{"compound": "Y2ScIr2", "space_group": "P4/mbm", "method": "r2SCAN", "wavelength at the reflectance minimum [nm]": 560, "reflectivity at the bottom of the spectral dip [%]": 52}
{"compound": "BaMg2In", "space_group": "P4/nmm, tetragonal", "method": "r2SCAN", "reflectance (λ = 450 nm) [%]": 56, "reflectance (λ = 550 nm) [%]": 61, "reflectance (λ = 633 nm) [%]": 66, "reflectance (λ = 650 nm) [%]": 64}
{"compound": "Ni6AlSi", "space_group": "P4/mmm, tetragonal", "method": "r2SCAN", "volume per atom [Å^3/atom]": 10.7}
{"compound": "Sr3Cu2Sn4", "space_group": "C2/m, monoclinic", "method": "r2SCAN", "strontium 4d density of states at the Fermi energy per eV per strontium atom": 0.47, "copper 3d density of states at the Fermi energy per eV per copper atom": 0.14, "tin 5s density of states at the Fermi energy per eV per tin atom": 0.019, "tin 5p density of states at the Fermi energy per eV per tin atom": 0.52}